DFT results

compound, symmetry, case, method, remark, specific surface energy [J m-2]
NiRu, P4/mmm, "(110) surface, 10.9 Å film", DFT (PBE), doubtful: it includes the strain energy of another functional's geometry, 2.54
rock-salt ScN, Fm-3m, "(001) surface, 4.5 Å film", DFT (PBEsol), doubtful: it includes the strain energy of another functional's geometry, 1.38
Ta2Mo, Fmmm, "(001) surface, 13.6 Å film", PW91, doubtful: it includes the strain energy of another functional's geometry, 2.47
Mo3Al (010) surface, Immm, 6.6 Å film, DFT (r2SCAN), doubtful: it includes the strain energy of another functional's geometry, 2.61